First-principles data

r2SCAN run on rutile palladium dioxide finished: energy of formation = -0.40 eV per atom
r2SCAN run on tetragonal BaAgSF (space group No. 129) finished: energy of formation = -2.27 eV per atom
r2SCAN run on tetragonal LuMn2Si2 (space group No. 139) finished: energy of formation = -0.61 eV per atom
r2SCAN run on rhombohedral Ir2Si3 (space group No. 167) finished: energy of formation = -0.43 eV per atom